First-principles data

r2SCAN on HSE06 geometries predicts that C replacing Si complexed with C replacing Si in beta-silicon nitride (charge +1, spin 1/2, about Cs symmetry, nucleus: Si with 4 N at 1.72 to 1.76 Å, 3.11 Å from the atom with the most spin, mean of 2 alike) has a Voronoi spin population of the atom of 0.000 electrons.